First-principles data

r²SCAN+rVV10 run on single gallium atom on the (100) face of iridium finished: nearest Ir neighbor distance at the minimum-energy binding site = 2.51 angstrom, adatom z coordinate at its ground-state site, with the clean surface's topmost atom at z = 0 = 1.60 angstrom, net Bader charge at the lowest-energy adsorption site = 0.54 e, adatom local spin magnetic moment, magnitude, by Hirshfeld analysis at the energetically most favorable site = 0.00 μ_B